Calculations on AgCuSeO4 (space group I-4, tetragonal) with SCAN yield a calculated band gap of 0.0 eV.
Calculations on CoCu2 (space group P-3m1, trigonal) (+1.5% biaxial strain parallel to (0001)) with r2SCAN yield a density of states within about 0.2 eV of the Fermi level of 0.575 states/eV per atom, a mean Fermi velocity of 5.100 10⁵ m/s, a spin polarisation near the Fermi level of -53.08 % and a largest spin moment on one atom of 1.968 μB.